Calculated properties

[harmonic transition-state theory on rev-vdW-DF2] surface reaction NH3(ads) + O(ads) → NH2(ads) + OH(ads) on Ru(0001) bearing 11.8 preadsorbed O per nm², surface cell area 1.02 nm² (remark: this method missed its lab check on clean surfaces' barriers): log10 of the forward rate constant in s⁻¹ (200 °C, per site at unit coverages) = -6.3, log10 of the forward rate constant in s⁻¹ (300 °C, per site at unit coverages) = -3.0, log10 of the forward rate constant in s⁻¹ (400 °C, per site at unit coverages) = -0.7, log10 of the backward rate constant in s⁻¹ (300 °C, per site at unit coverages) = 5.2
[harmonic transition-state theory on RPBE//rev-vdW-DF2] the reaction OH* → H* + O* on Ir(111) precovered with 9.7 O per nm², 1.03 nm² cell (remark: the layer rearranges into a higher form than its reference, and a lower one may exist; the barrier may be too high, as the path starts above the reactants' lowest state; the search may have missed a lower arrangement of the layer): log10 of the forward rate constant in s⁻¹ (200 °C) = -6.1, log10 of the forward rate constant in s⁻¹ (300 °C) = -2.9, log10 of the forward rate constant in s⁻¹ (400 °C) = -0.7, log10 of the backward rate constant in s⁻¹ (300 °C, per site at unit coverages) = 7.1
[harmonic transition-state theory on RPBE//rev-vdW-DF2] Al(CH3)ClF* → Al(CH3)F* + Cl* on the Al-terminated Al3Ta(110) surface: log10 of the forward rate constant in s⁻¹ (200 °C) = 6.7, log10 of the forward rate constant in s⁻¹ (300 °C) = 7.7, log10 of the forward rate constant in s⁻¹ (400 °C) = 8.4, log10 of the backward rate constant in s⁻¹ (300 °C, per site at unit coverages) = 10.9, log10 of the reaction probability per collision from the gas (300 °C) = 0.0
[harmonic transition-state theory on optB88-vdW//rev-vdW-DF2] MoO* dissociation to Mo* and O* on the Mo(111) surface (remark: the same calculation in rev-vdW-DF2 missed its lab check on barriers): log10 of the forward rate constant in s⁻¹ (200 °C) = 3.9, log10 of the forward rate constant in s⁻¹ (300 °C) = 5.5, log10 of the forward rate constant in s⁻¹ (400 °C) = 6.6, log10 of the backward rate constant in s⁻¹ (300 °C, per site at unit coverages) = 7.3
[harmonic transition-state theory on r2SCAN+rVV10//rev-vdW-DF2] cyclo[CH2CH2CH2CH2CH2CH2CHCH]* + * → cyclo[CH2CH2CH2CHCH2CH2CHCH]* + H* on IrAl(110) (Al/Ir-terminated) (remark: the same calculation in rev-vdW-DF2 missed its lab check on barriers): log10 of the forward rate constant in s⁻¹ (200 °C) = 1.2, log10 of the forward rate constant in s⁻¹ (300 °C) = 3.2, log10 of the forward rate constant in s⁻¹ (400 °C) = 4.6, log10 of the backward rate constant in s⁻¹ (300 °C, per site at unit coverages) = 5.3, log10 of the reaction probability per collision from the gas (300 °C) = -0.1
[harmonic transition-state theory on r2SCAN+rVV10//rev-vdW-DF2] SiFI3* → SiFI2* + I* on the Si-terminated NiSi2(111) surface (remark: the same calculation in rev-vdW-DF2 missed its lab check on barriers; the saddle is mainly another motion than the bond's breaking): log10 of the forward rate constant in s⁻¹ (200 °C) = 9.5, log10 of the forward rate constant in s⁻¹ (300 °C) = 10.0, log10 of the forward rate constant in s⁻¹ (400 °C) = 10.4, log10 of the backward rate constant in s⁻¹ (300 °C, per site at unit coverages) = -1.5, log10 of the reaction probability per collision from the gas (300 °C) = -1.9
[harmonic transition-state theory on RPBE//rev-vdW-DF2] CH3C(O)CHC(CH2)O* dissociation to CH3CCHC(CH2)O* + O* on the NiSi(111) surface exposing both Ni and Si (remark: the barrier may be far too high, as the path may not begin at the reactant's lowest pose): log10 of the forward rate constant in s⁻¹ (200 °C) = 3.7, log10 of the forward rate constant in s⁻¹ (300 °C) = 5.4, log10 of the forward rate constant in s⁻¹ (400 °C) = 6.6, log10 of the backward rate constant in s⁻¹ (300 °C, per site at unit coverages) = -0.1
[harmonic transition-state theory on optB88-vdW//rev-vdW-DF2] O transfer from adsorbed MoOCl2 to the Mo/Si-terminated tetragonal MoSi2(110) surface to give MoCl2* and O* (remark: the same calculation in rev-vdW-DF2 missed its lab check on barriers): log10 of the forward rate constant in s⁻¹ (200 °C) = 4.9, log10 of the forward rate constant in s⁻¹ (300 °C) = 6.4, log10 of the forward rate constant in s⁻¹ (400 °C) = 7.5, log10 of the backward rate constant in s⁻¹ (300 °C, per site at unit coverages) = 7.5
[harmonic transition-state theory on r2SCAN+rVV10//rev-vdW-DF2] NO* + * → N* + O* on Co/Si-terminated CoSi(100), with * a surface site (remark: the same calculation in rev-vdW-DF2 missed its lab check on barriers; the energy of spin polarization is rev-vdW-DF2's; the slab's lower magnetic state isn't used): log10 of the forward rate constant in s⁻¹ (200 °C) = 3.0, log10 of the forward rate constant in s⁻¹ (300 °C) = 4.5, log10 of the forward rate constant in s⁻¹ (400 °C) = 5.6, log10 of the backward rate constant in s⁻¹ (300 °C, per site at unit coverages) = -8.8
[harmonic transition-state theory on optB88-vdW//rev-vdW-DF2] elementary step H2O* + * → OH* + H* on Co(0001) (remark: the same calculation in rev-vdW-DF2 missed its lab check on barriers): log10 of the forward rate constant in s⁻¹ (200 °C) = 4.3, log10 of the forward rate constant in s⁻¹ (300 °C) = 5.7, log10 of the forward rate constant in s⁻¹ (400 °C) = 6.7, log10 of the backward rate constant in s⁻¹ (300 °C, per site at unit coverages) = 0.5, log10 of the reaction probability per collision from the gas (300 °C) = -5.6
[harmonic transition-state theory on r2SCAN+rVV10//rev-vdW-DF2] surface step SiCl3OC(CH3)(CHC(CH3)(O))* → SiCl2OC(CH3)(CHC(CH3)(O))* + Cl* on the Si-terminated CoSi2(111) surface (remark: the same calculation in rev-vdW-DF2 missed its lab check on barriers; a lower, chelated state may have been missed): log10 of the forward rate constant in s⁻¹ (200 °C) = 0.3, log10 of the forward rate constant in s⁻¹ (300 °C) = 2.5, log10 of the forward rate constant in s⁻¹ (400 °C) = 4.0
[harmonic transition-state theory on r2SCAN+rVV10//rev-vdW-DF2] reaction Al(Me-amd)(CH3)2* → Al(CH3)2* + Me-amd* on Rh(111), Me-amd: N,N'-dimethylacetamidinate (remark: the same calculation in rev-vdW-DF2 missed its lab check on barriers; the slab's lower magnetic state isn't used): log10 of the forward rate constant in s⁻¹ (200 °C) = 9.7, log10 of the forward rate constant in s⁻¹ (300 °C) = 10.4, log10 of the forward rate constant in s⁻¹ (400 °C) = 10.8, log10 of the backward rate constant in s⁻¹ (300 °C, per site at unit coverages) = 9.5, log10 of the reaction probability per collision from the gas (300 °C) = 0.0
[harmonic transition-state theory on RPBE//rev-vdW-DF2] the reaction CH4* → CH3* + H* on Al-terminated θ-CuAl2(001) precovered with 8.2 CH3 per nm², 1.46 nm² cell (remark: the surface itself rearranges): log10 of the forward rate constant in s⁻¹ (200 °C) = -24.3, log10 of the forward rate constant in s⁻¹ (300 °C) = -18.4, log10 of the forward rate constant in s⁻¹ (400 °C) = -14.3, log10 of the reaction probability per collision from the gas (300 °C, if the layer doesn't block it) = -31.5
[harmonic transition-state theory on r2SCAN+rVV10//rev-vdW-DF2] SiH3N(CH3)2* dissociation to SiH2N(CH3)2* + H* on Si-terminated IrSi(011) (cell axes ordered b < a < c) (remark: the same calculation in rev-vdW-DF2 missed its lab check on barriers; a pose with a barely broken bond is lower; it probably has a faster way to split; the saddle is mainly another motion than the bond's breaking): log10 of the forward rate constant in s⁻¹ (200 °C) = 11.4, log10 of the forward rate constant in s⁻¹ (300 °C) = 11.5, log10 of the forward rate constant in s⁻¹ (400 °C) = 11.6
[harmonic transition-state theory on optB88-vdW//rev-vdW-DF2] dissociation of adsorbed cyclo[CH(SiCl2)CHCHCHCH] into adsorbed Cp and SiCl2 on the Si-terminated C49-TiSi2(021) surface (lattice parameters a < c < b) (remark: the same calculation in rev-vdW-DF2 missed its lab check on barriers): log10 of the forward rate constant in s⁻¹ (200 °C) = 7.3, log10 of the forward rate constant in s⁻¹ (300 °C) = 8.4, log10 of the forward rate constant in s⁻¹ (400 °C) = 9.2, log10 of the backward rate constant in s⁻¹ (300 °C, per site at unit coverages) = 7.3
[harmonic transition-state theory on rev-vdW-DF2] SiN(CH3)2* -> N(CH3)2* + Si* on Mo3Si(110) with Si termination (remark: this method missed its lab check on barriers): log10 of the forward rate constant in s⁻¹ (200 °C) = 11.5, log10 of the forward rate constant in s⁻¹ (300 °C) = 11.9, log10 of the forward rate constant in s⁻¹ (400 °C) = 12.1, log10 of the backward rate constant in s⁻¹ (300 °C, per site at unit coverages) = 10.7